Computed values

formula; space group; system; method; remark; result
amorphous HfSiO4 with one added Mo atom; -; lowest-energy site per supercell, averaged over supercells; DD-PBE0 on r2SCAN geometries; "not checked against measurements; a learned potential made the glass"; "transition level above valence band (+4/+3) 2.30 eV; transition level above valence band (+3/+2) 3.67 eV; transition level above valence band (+2/+1) 4.94 eV"
amorphous In-Ga-Zn oxide (In:Ga:Zn = 2:2:1); -; "O atom (bonded to 1 In, 1 Ga and 1 Zn; 2.87 Å from the defect) at interstitial H (charge -1; as H on metal; nearest metals In at 1.7 Å, Ga at 2.5 Å, Ga at 2.6 Å, Zn at 3.2 Å and Ga at 3.3 Å)"; r2SCAN meta-GGA; "not checked against measurements; a learned potential made the glass; usually not the lowest form at this charge; includes a lasting rearrangement of the glass; without the cell's charged background, about 0.2 eV higher per unit of positive charge; with the core hole its sign may differ"; "initial-state O 1s binding-energy shift (relative to its element's mean in the defect-free film) -0.49 eV; initial-state O 1s binding-energy shift (relative to the same atom without the defect) -0.01 eV"
ZnInGaO4; R3m; Al-on-Zn substitution, ordered structure, +1 charge state, defect concentration 1×10²⁰ cm⁻³, electron-phonon scattering neglected; r2SCAN + T-matrix and Boltzmann transport; "this method missed its lab check on dopants that give free carriers; the defect's scattering is probably a little low; the real, disordered material conducts heat much less well"; "mean phonon-defect scattering rate (0.5 THz) 0.010 ns⁻¹; mean phonon-defect scattering rate (1 THz) 0.15 ns⁻¹; mean phonon-defect scattering rate (1.5 THz) 0.91 ns⁻¹; mean phonon-defect scattering rate (2 THz) 3.3 ns⁻¹; mean phonon-defect scattering rate (3 THz) 19 ns⁻¹; mean phonon-defect scattering rate (4 THz) 37 ns⁻¹"
gaseous Si(vinyl); -; name: vinylsilicon; ωB97M-V//ωB97X-D3(BJ); -; "Si 3p share of the orbital emptied by vertical ionization 74 %; C 2p share of the orbital emptied by vertical ionization 24 %; root-mean-square radius of the orbital emptied by vertical ionization 2.0 Å"
2H-MoS2; P63/mmc; Ca on Mo's site; r2SCAN+rVV10 with HSE06 band edges; a further charge may be stable; "highest stable charge 0.00 e; lowest stable charge -2 e"
amorphous GaZnO_x (Ga/Zn = 5/1); -; "O atom (bonded to 3 Ga; 2.54 Å from the defect) at an O vacancy holding one H (charge -1; as H on metal; the missing O was bonded to 2 Ga and 1 Zn; nearest metals Ga at 1.2 Å, Ga at 1.8 Å, Zn at 2.5 Å, Ga at 3.3 Å and Ga at 3.3 Å)"; LAK on r2SCAN geometries; "such values missed their lab check; a learned potential made the glass; metals trap two of the electrons, and in HSE06 such forms are almost never as stable as charge +1"; quadrupole coupling C_Q of ¹⁷O 5.38 MHz
ordered Hf0.5Zr0.5O2; Pc; Co-on-Hf substitution, atomically ordered alloy, global-minimum geometry for each charge state q; HSE06 hybrid DFT; "the supercell may bias an open shell's anisotropy; not checked against measurements"; "change in formation energy at a hydrostatic volume change of -1.5% (charge -1, Fermi level at the valence band top) -20 meV; change in formation energy at a hydrostatic volume change of +1.5% (charge -1, Fermi level at the valence band top) 14 meV; change in formation energy at -2% biaxial strain in the (001) plane (charge -1, Fermi level at the valence band top) -117 meV; change in formation energy at +2% biaxial strain in the (001) plane (charge -1, Fermi level at the valence band top) 24 meV; change in formation energy at -1% strain under uniaxial stress along [100] (charge -1, Fermi level at the valence band top) -9 meV; change in formation energy at +1% strain under uniaxial stress along [100] (charge -1, Fermi level at the valence band top) -2 meV"
zinc-blende InP; F-43m; O on P's site, net spin 0 μB at charge +1 and 1 μB at charge 0; HSE06 hybrid DFT; -; "transition level above valence band (+1/0) 1.14 eV; transition level below conduction band (+1/0) 0.21 eV"
clean anatase TiO2(101); -; ligand transfer O* + SOCl2 → O-SOCl* + Cl*, which hands Cl to a top Ti atom (originally bonded to 5 O), lateral cell area of 1.55 nm²; ωB97M-V//r2SCAN+rVV10; not checked against measurements; "activation barrier (from the adsorbed state) 0.72 eV; transition-state energy (relative to the separated reactants) -0.17 eV; reverse barrier 1.21 eV; overall barrier (largest rise from any state to a later one) 0.72 eV"
CH3CHCH2* → CH3CHCH* + H* on Al/Rh-terminated RhAl(110); -; -; harmonic transition-state theory on rev-vdW-DF2; this method missed its lab check on barriers; "log10 of the forward rate constant in s⁻¹ (200 °C) 7.7; log10 of the forward rate constant in s⁻¹ (300 °C) 8.6; log10 of the forward rate constant in s⁻¹ (400 °C) 9.3; log10 of the backward rate constant in s⁻¹ (300 °C, per site at unit coverages) 9.0; log10 of the reaction probability per collision from the gas (300 °C) -0.3"
asymmetric 38.8° grain boundary (-8 -11 10)/(16 -5 -2) (Σ95) in fcc Rh; -; -; r2SCAN meta-GGA; a lower structure may exist; radius of the largest interstitial hole, to the nearest nucleus 2.19 Å
dried amorphous SiO2, with strained, exposed Si and 1.4 free OH per nm²; -; N atom (bonded to 2 C and Si, and to Si of the surface) of intact adsorbed SiH3(NiPr2), coverage 0.69 per nm²; r2SCAN+rVV10; "one small patch, and a learned potential made the glass; the surface is metastable, as it has a lower form; at best metastable, as a reacted form is lower"; "shortest bond length N-C 1.54 Å; longest bond length N-C 1.56 Å; bond length N-Si 1.84 Å; bond length N-Si (to the surface) 1.98 Å; height above the adsorbate-free surface's top heavy atom 0.4 Å"
gaseous SiMe2(NEtMe)⁻; -; singlet, anion of: (ethylmethylamido)dimethylsilicon; ωB97X-D3(BJ); -; "shortest Si-C distance (center to ligand) 1.946 Å; longest Si-C distance (center to ligand) 1.956 Å; Si-N distance 1.825 Å; C-Si-C angle 96 degrees; smallest C-Si-N angle 100 degrees; largest C-Si-N angle 102 degrees"
a-Si3N4 with 4.3 NH2/nm² and 4.3 NH/nm²; -; "reaction N-H* + HfCl4 → N-HfCl3* + HCl at a full inhibitor layer of pivalic acid (bound by tBuCOOH + NH2* → C5H9O2* + NH3; 3.4 per nm²), less one molecule per cell,, lateral cell area: 1.16 nm²"; rev-vdW-DF2//r2SCAN+rVV10; "not checked against measurements; from a constrained structure, not a true saddle; its edge-sharing tetrahedra may be unusually reactive; one patch of a glass that a learned potential made; the slab has a lower form; the true top may be higher"; "transition-state energy (relative to the separated reactants) 0.76 eV; activation barrier (from the adsorbed state) 1.80 eV; shift of the transition-state energy by the inhibitor (inhibited less uninhibited surface, each at its best site) 1.83 eV"
dipolar dissociation (DD) channel e⁻ + Ir(CO)(NO) → [NO]⁻ + [Ir(CO)]⁺ + e⁻ (gas phase); -; -; PBE0-D3(BJ)//ωB97X-D3(BJ); not checked against measurements; thermochemical threshold energy at 0 K 10.95 eV
amorphous InGaO_x (In/Ga = 3/1); -; "O atom (neighbours In at 2.08 Å (which has 4 O), In at 2.09 Å (5 O), In at 2.63 Å (6 O); 3.28 Å from the defect) at an O vacancy (charge 0; the missing O was bonded to 3 In and 1 Ga; nearest metals In at 1.9 Å, In at 2.2 Å, In at 2.5 Å, Ga at 3.1 Å and Ga at 3.5 Å)"; r2SCAN ΔSCF; "not checked against measurements; a learned potential made the glass; it may ionize in a larger cell; includes a lasting rearrangement of the glass"; core-level O 1s binding-energy shift (relative to its element's mean in the defect-free film) -1.50 eV
EtCp adsorbed on Al-terminated RuAl(100); -; -; r2SCAN+rVV10//rev-vdW-DF2; the same calculation in rev-vdW-DF2 missed its lab check; formation energy (against CH4(g) and H2(g)) 6.75 eV
AlN; -; Mo in an interstitial position, charge state 0, defect concentration 1×10²⁰ cm⁻³, T = 300 K, within the RTA; HSE06 (partly with r2SCAN force constants) + T-matrix and Boltzmann transport; "the same calculation in r2SCAN missed its lab check; from a small supercell, whose images affect the defect strongly"; "phonon frequency (below which 50% of the heat is carried) 3.1 THz; phonon mean free path (below which 50% of the heat is carried) 410 nm"
clean Ru(0001); -; "tetrakis(dimethylamido)hafnium adsorbed on a full inhibitor layer of butanoic acid (bound by nPrCOOH → C4H7O2* + ½ H2; 6.3 per nm²), less one molecule per cell,, in-plane cell area 1.57 nm², pressure of the gas 10 Pa"; transition-state theory on rev-vdW-DF2//r2SCAN+rVV10; "not checked against measurements; with estimated vibrations"; log10 of the equilibrium fractional coverage by the intact molecule, ignoring reactions (250 °C) -11.3
amorphous HfAl2O5 with one added Cu atom; -; defect charge -1, E_F at mid-gap, mean over cells (lowest-energy site in each); r2SCAN+rVV10 on r2SCAN geometries; "not checked against measurements; a learned potential made the glass; the glass settled further in some cells"; "solution energy (against bulk Cu) 3.12 eV; solution energy (against a free Cu atom) -1.02 eV"
isolated Cr⁰–As⁰ atom pair; -; lowest electronic state found, relative to the separated-atom limit; scalar-relativistic Hartree-Fock; not checked against measurements; "interaction energy (0.6 Å apart) 715.7 eV; interaction energy (0.7 Å apart) 434.5 eV; interaction energy (0.8 Å apart) 275.6 eV; interaction energy (0.9 Å apart) 176.4 eV; interaction energy (1 Å apart) 112.7 eV; interaction energy (1.1 Å apart) 72.19 eV"
splitting of chemisorbed SiH2F2 into adsorbed SiH2F and a fluorine adatom on Si-terminated MoSi2(112) with the tetragonal structure; -; -; harmonic transition-state theory on r2SCAN+rVV10//rev-vdW-DF2; the same calculation in rev-vdW-DF2 missed its lab check on barriers; "log10 of the forward rate constant in s⁻¹ (200 °C) 3.5; log10 of the forward rate constant in s⁻¹ (300 °C) 4.9; log10 of the forward rate constant in s⁻¹ (400 °C) 5.9; log10 of the backward rate constant in s⁻¹ (300 °C, per site at unit coverages) -3.3; log10 of the reaction probability per collision from the gas (300 °C) -8.1"
Y-substituted wurtzite AlN (8.33% cation-site substitution); -; 0 GPa, Al44Y4N48 quasirandom supercell, single configuration, one polar domain; HSE06 hybrid DFT; not checked against measurements; "piezoelectric constant e33 1.74 C/m²; piezoelectric constant e31 -0.67 C/m²; piezoelectric constant e15 -0.34 C/m²; piezoelectric constant e31,f of a clamped film -1.29 C/m²"
Sn–O bond-breaking reaction of HF with the Sn(CH3)(OH)2-OSn(OH)2CH3 cluster (Sn-oxo photoresist model) in water; -; pathway with the entering group first bound to the metal, at 1 M etchant with 3 more explicit waters; LC-ωPBE-D3(BJ)/SMD//B3LYP-D4; "this method missed its lab check; the change with temperature is unreliable; the metal has fewer neighbors than in many solids, so may react far more easily than its film; the metal may hold too few waters; ωB97M-V's barriers on metals are below measured ones; forms with a further bridge, which can be much lower, were left out"; log10 of the Eyring rate per bond in s⁻¹ (80 °C, 1 mol/L of etchant) 6.3